DFT results

crystal & symmetry & case & theory & remark & G$_{bal}$/G$_{bal}$,clean along the same crystal direction \\
\hline
TiSi$_2$ (titanium disilicide) & No. 70 & substrate-free layer, 0.87 nm thick, parallel to the (111) plane, a<b<c axis convention, 14 atomic layers, both sides ending in Si with the cut 0.28 Å above the next Si layer, ordered layer of adsorbed O (4.4 atoms/nm²) on the top surface, evaluated at 300 K for current along [10$\bar{1}$] & PBEsol on rescaled r2SCAN geometries & not checked against measurements; partly reconstructed from the ideal cut; for the clean film: partly reconstructed from the ideal cut & 0.872 \\